First-principles data

At the r2SCAN ΔSCF on r2SCAN+rVV10 geometries level, an O atom (in C6H15O3Si; bonded to C and Si, and to Si of the surface) of reacted Si(OEt)4 (split into C6H15O3Si (on Si) and C2H5O (on Si)) on bare Si(100), with buckled dimers (p(2×2)) (coverage 0.85 per nm²) (remark: its lab check passed, but had no case like this; other products may be lower) shows a core-level O 1s binding energy (from the vacuum level of the adsorbate-free surface, calibrated to one measured line) of 539.17 eV.
According to r2SCAN ΔSCF on r2SCAN+rVV10 geometries, a surface O atom (bonded to H and Si, and to Hf of the adsorbate; level with the adsorbate-free surface's top heavy atom) beside the adsorbed product of the step O-HfCl3* + H2O → O-HfCl2(OH)* + HCl (earlier: HfCl4 binds at O-H and loses Cl as HCl) on OH-terminated α-cristobalite SiO2(101) bearing 4.9 single Si–OH groups per square nanometer (areal coverage of 0.61 per square nanometer) (remark: its lab check passed, but had no case like this; the product may have lower forms) has a core-level O 1s binding energy (from the vacuum level of the adsorbate-free surface, calibrated to one measured line) of 539.78 eV, a core-level O 1s binding-energy shift (relative to the substrate's own line) of 1.81 eV, an initial-state part of the O 1s shift (relative to the substrate's own line) of 1.56 eV and a final-state (screening) part of the O 1s shift (relative to the substrate's own line) of 0.25 eV.
According to HSE06 ΔSCF on r2SCAN+rVV10 geometries, a surface O atom (bonded to 3 Zr, and to Zr of the adsorbate; 0.9 Å below the adsorbate-free surface's top heavy atom) beside the adsorbed product of the step O-Zr(NMe2)3* + O3 → O-Zr(NMe2)2(NMeCH2-OOOH)* (earlier: Zr(NMe2)4 binds at O-H and loses NMe2 as HNMe2) on hydroxylated monoclinic ZrO2(-111) surface (4.5 bridging OH/nm²) (areal coverage of 0.75 per square nanometer) (remark: its lab check passed, but had no case like this; the product may have lower forms) has a core-level O 1s binding energy (from the vacuum level of the adsorbate-free surface, calibrated to one measured line) of 534.60 eV and a core-level O 1s binding-energy shift (relative to the substrate's own line) of -0.04 eV.
At the HSE06 ΔSCF on r2SCAN+rVV10 geometries level, an O atom (in C3H9HfNO; bonded to H and Hf, and to Hf of the surface) of the adsorbed product of the step (O)2Hf(NEtMe)2* + H2O → (O)2Hf(NEtMe)(OH)* + HNEtMe (earlier: Hf(NEtMe)4 binds at O-H and loses NEtMe as HNEtMe, then the grafted group loses NEtMe as HNEtMe to another O-H) on hydroxylated monoclinic HfO2(-111), with 2.3 terminal OH and 2.3 bridging OH per nm² (coverage 0.76 per nm²) (remark: its lab check passed, but had no case like this; the product may have lower forms) shows a core-level O 1s binding energy (from the vacuum level of the adsorbate-free surface, calibrated to one measured line) of 536.64 eV and a core-level O 1s binding-energy shift (relative to the substrate's own line) of 1.45 eV.
According to HSE06 ΔSCF on r2SCAN+rVV10 geometries, a surface O atom (bonded to H and Al, and to Al of the adsorbate; donating 2 H bonds to O; 0.3 Å above the adsorbate-free surface's top heavy atom) beside intact adsorbed AlCl3 on hydroxylated α-Al2O3(0001), with 15.3 bridging OH per nm² (coverage 0.73 per nm²) (remark: its lab check passed, but had no case like this) has a core-level O 1s binding energy (from the vacuum level of the adsorbate-free surface, calibrated to one measured line) of 536.71 eV and a core-level O 1s binding-energy shift (relative to the substrate's own line) of 2.56 eV.
At the r2SCAN ΔSCF on r2SCAN+rVV10 geometries level, a surface O atom (bonded to Ga, Zn and In, and to Zr of the adsorbate; 1.7 Å below the adsorbate-free surface's top heavy atom) beside intact adsorbed ZrCl4 on InGaZnO4 (amorphous, bare surface) (areal coverage of 0.86 per square nanometer) (remark: its lab check passed, but had no case like this; one small patch, and a learned potential made the glass) shows a core-level O 1s binding energy (from the vacuum level of the adsorbate-free surface, calibrated to one measured line) of 536.42 eV, a core-level O 1s binding-energy shift (relative to the substrate's own line) of 0.38 eV, an initial-state part of the O 1s shift (relative to the substrate's own line) of 0.50 eV and a final-state (screening) part of the O 1s shift (relative to the substrate's own line) of -0.12 eV.
At the PBEsol ΔSCF on r2SCAN+rVV10 geometries level, a surface O atom (bonded to Zn, and to Sn of the adsorbate; accepting an H bond from O; 0.5 Å above the adsorbate-free surface's top heavy atom) beside the adsorbed product of the step O-H* + Sn(NMe2)4 → O-Sn(NMe2)3* + HNMe2 on hydroxylated wurtzite ZnO(0001), with 5.6 bridging OH per nm² (coverage 0.92 per nm²) (remark: its lab check passed, but had no case like this; the slab has an unscreened polarization field; the slab's own field lowers the top's lines by roughly 0.2 eV against the substrate's; the product may have lower forms) shows a core-level O 1s binding energy (from the vacuum level of the adsorbate-free surface, calibrated to one measured line) of 532.43 eV and a core-level O 1s binding-energy shift (relative to the substrate's own line) of -1.09 eV.
According to r2SCAN ΔSCF, an added O atom (bonded to 6 Ti at 2.17 to 2.22 Å; 4.2 Å into the electrode from the electrode's outer plane) at O on N's site (4.2 Å into the electrode from the electrode's outer plane) in a stack of TiN(001)/monoclinic HfO2(010)/TiN(001) capacitor with excess oxygen (3.7 atoms/nm²) (remark: atoms' shifts narrowly missed their lab check; one small model of the interface) has a core-level O 1s binding energy (from the Fermi level, calibrated to one measured line) of 531.38 eV.